Compound; Space group; Case; Method; Density of electronic states g(E) within roughly 0.2 eV on either side of the Fermi level [states/eV per atom]
HgSnSe; Cmme; (001) biaxial strain, ε = -1%; DFT-HSE06; 0.099
ReNiPdSe6; P312; -; MGGAC; 0.806